Simulation summary

compound; space group; case; functional; calculated band-gap energy [eV]; observed
hexagonal RbSc2TlSe4; P-6m2, #187; using the RbY2TlSe4 cell parameters; HSE12s; 2.1; -
21H-SiC; P3m1, #156; biaxial ε∥ = +2%, (0001) plane; DFT-HSE06; 2.4; unstrained SiC (4H, P63mc): band gap = 3.23 eV (indirect)